DFT results

According to r2SCAN+rVV10, the fluorinated anatase TiO₂ (001) surface (4.7 terminal F/nm²) with 3.1 HF/nm² adsorbed (simulation cell with a 1.28 nm² cross-section parallel to the surface) (remark: a rebuilt layer, which a real surface needn't reach; from a provisional projection) has a mean F-Ti ICOHP (added F bonded to 2 Ti) of -3.43 eV and a mean F-Ti bond order ICOBI (added F bonded to 2 Ti) of 0.40.